{"compound": "SrGeS2", "space_group": "P21/m", "system": "compare: mixture", "method": "PBEsol against the same mixture", "PBEsol decomposition energy ΔE_decomp (compound minus competing-phase mixture) [meV per atom]": 43}
{"compound": "Y5PdTe4", "space_group": "R-3m", "system": "compare: mixture", "method": "PBEsol against the same mixture", "PBEsol decomposition energy ΔE_decomp (compound minus competing-phase mixture) [meV per atom]": 56}
{"compound": "VTaH₃", "space_group": "Cmme, orthorhombic", "system": "compare: mixture", "method": "PBEsol against the same mixture", "PBEsol decomposition energy ΔE_decomp (compound minus competing-phase mixture) [meV per atom]": 71}
{"compound": "TaNa₃Te₄", "space_group": "I-43m, cubic", "system": "compare: mixture", "method": "PBEsol against the same mixture", "PBEsol decomposition energy ΔE_decomp (compound minus competing-phase mixture) [meV per atom]": 99}